In4Ga2Se5S (P3m1) (at a pressure of 2 GPa) was studied in rev-vdW-DF2, where its mean atomic volume equals 26.0 Å³/atom.